Calculated properties

gaseous AlCl2(OEt), name: dichloro(ethoxo)aluminium; binary-encounter-Bethe (BEB) theory on G0W0 levels//ωB97X-D3(BJ) (remark: not checked against measurements); Maxwell-averaged electron ionisation rate coefficient ⟨σv⟩ at T_e = 2 eV 2.3e-16 m³/s; Maxwell-averaged electron ionisation rate coefficient ⟨σv⟩ at T_e = 3 eV 2.4e-15 m³/s; Maxwell-averaged electron ionisation rate coefficient ⟨σv⟩ at T_e = 5 eV 1.9e-14 m³/s; Maxwell-averaged electron ionisation rate coefficient ⟨σv⟩ at T_e = 10 eV 1.1e-13 m³/s